Simulation summary

ScPdNiSi3 (C2/m, #12), Ag_Pd, substituted fraction x = 1/8 | HSEsol | density of states within about 0.4 eV of the Fermi level 0.303 states/eV per atom